Calculated properties

thermal atomic layer deposition of MoSi2 on the Si-terminated (10-11) surface of hexagonal MoSi2 using Mo(C6H6)2 followed by SiH3CH3, doses: 10 Pa for 2 s then 100 Pa for 10 s, with 5 s purges; a mean-field microkinetic model on RPBE//rev-vdW-DF2 (worse than guessing on published processes) (remark: this model missed its lab check; the model has no sink for the precursor's carbon, so any that stays limits growth; no growth of MoSi2; that may be false, as this functional puts deposition too far uphill); net Mo atom uptake per ALD cycle at 100 °C 0.00 atoms/nm²; net Si atom uptake per ALD cycle at 100 °C 0.00 atoms/nm²; net Mo atom uptake per ALD cycle at 200 °C 0.00 atoms/nm²; net Si atom uptake per ALD cycle at 200 °C 0.00 atoms/nm²; net Mo atom uptake per ALD cycle at 300 °C 0.00 atoms/nm²; net Si atom uptake per ALD cycle at 300 °C 0.00 atoms/nm²
F diffusion along the coincidence interface of Rh(111) with Ti-terminated TiN(111), matched at 16:13 surface cells, rotated by 13.9°, TiN strained by -0.4% and -0.4%; PBEsol (remark: the same calculation in r2SCAN missed its lab check; an idealized interface); activation energy for diffusion along [-101] (including any defect formation energy) 1.80 eV; activation energy for diffusion along [1-21] (including any defect formation energy) 1.80 eV; change in diffusion activation energy from bulk to boundary (direction of lowest activation energy) -0.66 eV; activation energy in the easiest direction minus the bulk value, plus the segregation energy -2.98 eV